Simulation summary

perovskite SrTiO3 with 3 Y for Sr and 3 Al for Ti in 8 formula units, one quasi-random cell, stress-free, space group P1, pseudocubic axes a ≤ b ≤ c, single domain at 0 K and fixed strain | DFT (PBEsol) (remark: the same calculation in r2SCAN+rVV10 missed its lab check; the cell is polar, so this may be a frozen ferroelectric's response; omits the quantum motion that keeps real SrTiO3 non-polar) | smallest eigenvalue of the static dielectric tensor 44.6 | intermediate principal static relative permittivity 93.8 | largest principal static dielectric constant 118
TiSi₂ [#70], C54 structure, axes b < a < c, in biaxial tension in (010), equal strains in the plane, free along its normal | DFT (r2SCAN) (remark: not checked against measurements; approximate; only a few wavevectors were tested) | critical true stress σc (elastic instability occurs first) 19.8 GPa | biaxial ε_eng at instability onset 9.8 %